Calculated properties

Crystal & Case & Functional & Remark & Quadrupole coupling C_Q of ¹⁷O [MHz] \\
\hline
amorphous InGaZnO4 (cooled at 3 K/ps) & O atom (bonded to 1 In and 2 Ga; 3.57 Å from the defect) at an O vacancy holding one H (charge +1; as H on metal; the missing O was bonded to 1 In and 2 Ga; nearest metals Ga at 1.5 Å, Ga at 2.0 Å, In at 2.5 Å, In at 3.2 Å and Ga at 3.6 Å) & HSE06 on r²SCAN geometries & such values missed their lab check; a learned potential made the glass; includes a lasting rearrangement of the glass & 5.10 \\